RPBE gives SiC [F-43m] (in shear on (111) along [11-2], other stresses relaxed) a true shear stress (at 1.4% shear strain) of 2.06 GPa, a true shear stress (at 3.5% shear strain) of 4.96 GPa, a true shear stress (at 7% shear strain) of 9.32 GPa, a true shear stress (at 10.5% shear strain) of 13.1 GPa, a true shear stress (at 14% shear strain) of 16.3 GPa and a true shear stress (at 17.5% shear strain) of 19.0 GPa.
DFT (r2SCAN) predicts that SrTiO3 [Pm-3m] (cubic perovskite structure, in shear on (110) along [001], other stresses relaxed) (remark: in r2SCAN the structure is unstable, or nearly so, even before it's strained) has a true shear stress (at 1.4% shear strain) of 1.72 GPa, a true shear stress (at 3.5% shear strain) of 4.29 GPa, a true shear stress (at 7% shear strain) of 8.57 GPa, a true shear stress (at 10.5% shear strain) of 12.8 GPa, a true shear stress (at 14% shear strain) of 17.1 GPa and a true shear stress (at 17.5% shear strain) of 21.3 GPa.
DFT (PBEsol) gives MgO [Fm-3m] (in shear on (001) along [100], other stresses relaxed) a true shear stress (at 21% shear strain) of 26.4 GPa, a true shear stress (at 24.5% shear strain) of 27.2 GPa, a true shear stress (at 26.2% shear strain) of 26.8 GPa and a true shear stress (at 28% shear strain) of 25.7 GPa.
DFT (r2SCAN) predicts that aluminum nitride [P6_3mc] (wurtzite-type, sheared along [0001] on (10-10) with the remaining stresses relaxed to zero) has a true shear stress (at 1.4% shear strain) of 1.74 GPa, a true shear stress (at 3.5% shear strain) of 4.34 GPa, a true shear stress (at 7% shear strain) of 8.63 GPa, a true shear stress (at 10.5% shear strain) of 12.8 GPa, a true shear stress (at 14% shear strain) of 16.9 GPa and a true shear stress (at 17.5% shear strain) of 20.7 GPa.